First-principles data

Q: What does Boltzmann transport with scattering in proportion to the density of states (r²SCAN's bands fitted to HSE06's, with spin-orbit coupling) give for Zn2PN3 in Cmc21 (temperature: 600, bands: hse06, doping: 19)?
A: The Seebeck coefficient with 10¹⁹ electrons per cm³ at 600 K, with scattering in proportion to the density of states is -205 μV/K and the Seebeck coefficient with 10¹⁹ holes per cm³ at 600 K, with scattering in proportion to the density of states is 394 μV/K.

Task: estimate the Boltzmann transport with scattering in proportion to the density of states (r²SCAN's bands fitted to HSE06's, with spin-orbit coupling) result for CaIr2P2 in P3221 (temperature: 600, bands: hse06, doping: 19).
Answer: Seebeck coefficient with 10¹⁹ electrons per cm³ at 600 K, with scattering in proportion to the density of states -417 μV/K and Seebeck coefficient with 10¹⁹ holes per cm³ at 600 K, with scattering in proportion to the density of states 419 μV/K

Q: What does Boltzmann transport with scattering in proportion to the density of states (r²SCAN's bands fitted to HSE06's, with spin-orbit coupling) give for SrCuScTe3 in Cmcm (temperature: 600, bands: hse06, doping: 19)?
A: The Seebeck coefficient with 10¹⁹ electrons per cm³ at 600 K, with scattering in proportion to the density of states is -273 μV/K and the Seebeck coefficient with 10¹⁹ holes per cm³ at 600 K, with scattering in proportion to the density of states is 190 μV/K.